a single aluminum atom on the (110) face of iridium was studied in GGA-PBEsol, where its distance to the nearest Ir atom (at its lowest site) equals 2.49 Å, its height above the clean surface's outermost atom (at its lowest site) equals 1.21 Å, its Bader charge (at its lowest site) equals 1.47 e and its magnitude of its Hirshfeld spin moment (at its lowest site) equals 0.00 μB.